{"compound": "Li2RuSnO6", "space_group": "Pnn2, orthorhombic", "method": "vdW-DF", "near-Fermi-level density of states (DOS, window half-width ≈ 0.4 eV) [states/eV per atom]": 0.361, "degree of spin polarisation around EF [%]": 40.19}
{"compound": "Sr2CaAl9", "space_group": "R-3m, rhombohedral", "system": "neutral aluminum vacancy (site 3 of 3), 48-atom host supercell", "method": "HISS", "near-Fermi-level density of states (DOS, window half-width ≈ 0.4 eV) [states/eV per atom]": 0.329}
{"compound": "La3Mn2Sb3O14", "space_group": "R-3m, rhombohedral", "system": "indium replacing manganese (8-fold site), 1 out of 4", "method": "r2SCAN", "remark": "doubtful: the moment doesn't fit the electron count, so bands are partly filled on this k-mesh", "total magnetic moment per cell [μB]": 15.56, "maximum local spin moment [μB]": 4.403}
{"compound": "AlIn3Ga2Te6", "space_group": "Cm, monoclinic", "method": "SCAN", "remark": "doubtful: it includes the strain energy of another functional's geometry", "formation enthalpy [eV atom⁻¹]": -0.26}
{"compound": "BaInGe", "space_group": "P3m1, trigonal", "system": "(11-20) slab, thickness t = 6.8 Å", "method": "HSE06", "calculated E_gap [eV]": 0.00}
{"compound": "YNbN2O", "space_group": "Pmc21", "system": "(010) surface, 6.2 Å film", "method": "HSE06", "EA [eV]": 3.41}
{"compound": "Hf4Te3Se", "space_group": "C2, monoclinic", "method": "HSE06", "calculated E_gap [eV]": 0.00}
{"compound": "K2AlF6", "space_group": "P-3m1", "method": "PBEsol", "remark": "without LO-TO splitting", "maximum zone-center phonon frequency (no LO-TO splitting) [cm⁻¹]": 558}
{"compound": "CoAsS", "space_group": "Pmn21, orthorhombic", "system": "(010) slab, thickness t = 18.1 Å", "method": "r²SCAN+SOC", "remark": "doubtful: it includes the strain energy of another functional's geometry", "surface formation energy [J/m^2]": 1.87}
{"compound": "Cs2SCl4Br2", "space_group": "I4/mmm, tetragonal", "system": "(100) slab, thickness t = 11.1 Å", "method": "r²SCAN+D3(BJ)+SOC", "VBM depth below vacuum [eV]": 6.64}
{"compound": "A15 Mo3Si", "space_group": "Pm-3n", "system": "In substituting for Mo, 1 in 24", "method": "PBEsol", "near-Fermi-level density of states (DOS, window half-width ≈ 0.4 eV) [states/eV per atom]": 0.516}
{"compound": "Pt2Se3Te", "system": "neutral Te-on-Se antisite (site 3 of 3) in a sheet, 24-atom cell, from the pure elements", "method": "HSE06+D3(BJ)", "remark": "doubtful: it includes the strain energy of another functional's geometry", "formation energy [eV]": -0.02}
{"compound": "Rb2MnSe2", "space_group": "Ibam", "system": "Cu substituting for Mn, 1 in 6", "method": "r2SCAN", "remark": "not the ground state", "calculated maximum bandgap in the neighbourhood of the Fermi energy [eV]": 1.816, "calculated highest occupied to lowest unoccupied eigenvalue gap [eV]": 0.032}
{"compound": "CrGeO4", "space_group": "I41md, tetragonal", "system": "neutral antisite germanium on the chromium sublattice, 36-atom host supercell", "method": "HSE06", "near-Fermi-level density of states (DOS, window half-width ≈ 0.4 eV) [states/eV per atom]": 0.001, "total magnetic moment per cell [μB]": 10, "maximum local spin moment [μB]": 1.880}
{"compound": "Cd2HgSeTe2", "space_group": "C2", "system": "Sb substituting for Te, 1 in 8", "method": "optPBE-vdW", "calculated maximum bandgap in the neighbourhood of the Fermi energy [eV]": 0.247, "calculated highest occupied to lowest unoccupied eigenvalue gap [eV]": 0.000}
{"compound": "Zr5Rh2Pt", "space_group": "Fmmm, orthorhombic", "system": "silver replacing rhodium, 1 out of 8", "method": "PBEsol", "substitution energy E_sub [eV]": 1.68}
{"compound": "NbSn2", "space_group": "I4/mmm, tetragonal", "system": "(100) slab, thickness t = 3.6 Å", "method": "AM05", "remark": "doubtful: it includes the strain energy of another functional's geometry", "surface formation energy [J/m^2]": 1.46}
{"compound": "ScTiSi", "space_group": "P4/nmm, tetragonal", "method": "PET-OMAD-S (machine-learned potential)", "volume per atom [Å³/atom]": 17.6}
{"compound": "Mg2SeIBr", "space_group": "C2/m, monoclinic", "method": "PBEsol+D3(BJ)", "formation enthalpy [eV atom⁻¹]": -1.48}
{"compound": "Ni3InBi", "space_group": "P-6m2, hexagonal", "system": "(11-20) slab, thickness t = 4.3 Å", "method": "LDA", "near-Fermi-level density of states (DOS, window half-width ≈ 0.2 eV) [states/eV per atom]": 0.921}
{"compound": "In5AsSb4", "space_group": "I-4", "system": "Sn substituting for Sb, 1 in 12", "method": "SevenNet-0 (machine-learned potential)", "substitution energy E_sub [eV]": 0.40}
{"compound": "NaLiMnI4", "space_group": "I-4", "method": "PET-OMat-S (machine-learned potential)", "polycrystalline shear modulus in the Voigt-Reuss-Hill approximation [GPa]": 1.97, "Young's modulus (Voigt–Reuss–Hill average) [GPa]": 5.32, "elastic stiffness constant C11 [GPa]": 7.76, "elastic stiffness constant C12 [GPa]": 4.07, "elastic stiffness constant C13 [GPa]": 5.44, "elastic stiffness constant C33 [GPa]": 7.67}
{"compound": "Ca2YCu9", "space_group": "C2/m", "system": "neutral Cu vacancy (site 2 of 3), 36-atom cell, from the pure elements", "method": "rev-vdW-DF2", "remark": "doubtful: it includes the strain energy of another functional's geometry", "formation energy [eV]": 0.96}
{"compound": "CdInSbS", "space_group": "R3m, rhombohedral", "method": "MACE-MPA-0+D3(BJ) (machine-learned potential)", "K0 [GPa]": 48}
{"compound": "La2AsSb", "space_group": "P4/mmm, tetragonal", "system": "(110) slab, thickness t = 15.7 Å", "method": "HSE06", "calculated E_gap [eV]": 0.00}
{"compound": "Hf4ZrSSe9", "space_group": "P3m1, trigonal", "system": "neutral antisite zirconium on the hafnium sublattice (site 2 of 4), 45-atom host supercell", "method": "r²SCAN+D3(BJ)", "mean outward relaxation of the nearest neighbours around the defect [angstrom]": 0.019, "maximum host-atom displacement [angstrom]": 0.019}
{"compound": "MgY2", "space_group": "P4/mmm", "system": "La substituting for Y (13-fold site), 1 in 16", "method": "WC", "remark": "doubtful: it includes the strain energy of another functional's geometry", "substitution energy E_sub [eV]": -0.02}
{"compound": "Sr2MgBi2", "space_group": "Cmc21, orthorhombic", "system": "(100) slab, thickness t = 7.3 Å", "method": "HSE06", "surface formation energy [J/m^2]": 0.72}
{"compound": "orthorhombic AgInSe2", "system": "(010) slab, thickness t = 8.5 Å", "method": "HSE06", "average nearest-neighbor distance ⟨dNN⟩ [angstrom]": 2.555, "vertical distance between the film's topmost and bottommost nuclei [angstrom]": 7.322, "min. internuclear distance [angstrom]": 2.472}
{"compound": "MnCu4S5", "space_group": "I-4", "system": "(100) surface, 16.2 Å film", "method": "PBEsol", "near-Fermi-level density of states (DOS, window half-width ≈ 0.2 eV) [states/eV per atom]": 0.421, "degree of spin polarisation around EF [%]": 42.87, "maximum local spin moment [μB]": 1.691}
{"compound": "Sc3Ge2", "space_group": "R-3, rhombohedral", "system": "neutral interstitial scandium, 30-atom host supercell", "method": "HSE12s", "near-Fermi-level density of states (DOS, window half-width ≈ 0.4 eV) [states/eV per atom]": 0.579}
{"compound": "L12 Ni3Ge", "method": "LDA", "near-Fermi-level density of states (DOS, window half-width ≈ 0.4 eV) [states/eV per atom]": 0.695}